Computed values

Task: estimate the r2SCAN+rVV10 result for trigonal Mo12PtS24(11-20) (P3m1, #156).
Answer: specific surface energy 2.0 J m-2

Task: estimate the r2SCAN result for the (023) surface of Ba3Ca2Ge3 (Cmcm).
Answer: specific surface energy 0.5 J m-2

Q: What does r2SCAN give for tetragonal RhCr2O6(211) (P42/mnm, #136)?
A: The specific surface energy is 1.3 J m-2.

Task: estimate the r2SCAN result for the (110) surface of AgAlSnSe4 (Imma) (remark: may be polar).
Answer: specific surface energy 0.4 J m-2

Q: What does r2SCAN give for trigonal CuNiAs2(01-12) (P-3m1, #164) (no spin)?
A: The specific surface energy is 0.8 J m-2.

Q: What does r2SCAN+rVV10 give for cubic MoNaCsO4(110) (F-43m, #216) (remark: perhaps lowered by a distortion)?
A: The specific surface energy is 0.2 J m-2.

Task: estimate the r2SCAN result for hexagonal LaCa3N3(21-30) (P63/mmc, #194).
Answer: specific surface energy 0.9 J m-2

Task: estimate the r2SCAN result for the (011) surface of VIr4Be3 (Pmmn).
Answer: specific surface energy 2.9 J m-2

Q: What does r2SCAN give for tetragonal ZnCuKTe2(105) (I-4m2, #119)?
A: The specific surface energy is 0.2 J m-2.

Q: What does r2SCAN give for tetragonal Rh2CuO4(103) (I41/amd, #141)?
A: The specific surface energy is 1.5 J m-2.

Task: estimate the r2SCAN result for tetragonal Os3Nd2CaSi9(102) (I4mm, #107).
Answer: specific surface energy 1.5 J m-2

Task: estimate the r2SCAN result for a (010) slab of monoclinic bismuth niobate (BiNbO4) (P2/c, #13).
Answer: specific surface energy 0.6 J m-2

Q: What does r2SCAN give for orthorhombic ScGd3O6(221) (Cmc21, #36)?
A: The specific surface energy is 1.1 J m-2.

Q: What does r2SCAN give for rhombohedral bismuth ferrite(10-14)?
A: The specific surface energy is 1.0 J m-2.

Q: What does r2SCAN give for cubic Co4TaZr(210) (F-43m, #216)?
A: The specific surface energy is 2.5 J m-2.

Task: estimate the r2SCAN result for the (100) surface of PtBe (P4/mmm).
Answer: specific surface energy 1.9 J m-2

Q: What does r2SCAN+rVV10 give for tetragonal GaInCu2S4(101) (I-4, #82)?
A: The specific surface energy is 0.7 J m-2.

Task: estimate the r2SCAN+rVV10 result for the (20-1) surface of Ba2GaGeN (P21/m).
Answer: specific surface energy 0.7 J m-2

Q: What does r2SCAN+rVV10 give for rhombohedral NdNaS2(0001) (R-3m, #166)?
A: The specific surface energy is 0.6 J m-2.

Task: estimate the r2SCAN result for trigonal Bi4Pd6NiTe4(0001) (P3m1, #156).
Answer: specific surface energy 0.2 J m-2

Task: estimate the r2SCAN result for tetragonal NbZn4Li3S8(111) (P-4, #81) (remark: may be polar).
Answer: specific surface energy 0.5 J m-2

Q: What does r2SCAN give for the (110) surface of SrSc8Mg23 (P4/mmm)?
A: The specific surface energy is 1.0 J m-2.

Task: estimate the PBEsol result for orthorhombic PbPt2Sb(102) (Pmmn, #59).
Answer: specific surface energy 0.8 J m-2

Task: estimate the r2SCAN result for the (101) surface of BiPO4 (I41/amd).
Answer: specific surface energy 0.6 J m-2

Q: What does r2SCAN give for rhombohedral Re4Ta3Ti(10-10) (R-3m, #166)?
A: The specific surface energy is 3.6 J m-2.

Experimentally, InAs (F-43m) has a surface energy of 0.43 J/m² (single crystal, (110) face, indentation).
Task: estimate the r2SCAN+rVV10 result for the (10-13) surface of wurtzite InAs (P63mc).
Answer: specific surface energy 0.8 J m-2

Task: estimate the r2SCAN result for tetragonal SnBa3S5(111) (I4/mcm, #140).
Answer: specific surface energy 0.5 J m-2

Q: What does r2SCAN give for monoclinic TaHf5Rb2N9(13-2) (Cm, #8)?
A: The specific surface energy is 1.2 J m-2.

Task: estimate the r2SCAN+rVV10 result for rhombohedral ScKTe2(10-17) (R-3m, #166).
Answer: specific surface energy 0.4 J m-2

Q: What does r2SCAN give for the (11-20) surface of HfCu2 (P6/mmm)?
A: The specific surface energy is 2.2 J m-2.

Task: estimate the r2SCAN result for hexagonal Ti4InN3(10-10) (P63/mmc, #194).
Answer: specific surface energy 1.8 J m-2

Q: What does r2SCAN give for cubic Ru3Th4(110) (I-43d, #220) (remark: perhaps lowered by a distortion)?
A: The specific surface energy is 1.1 J m-2.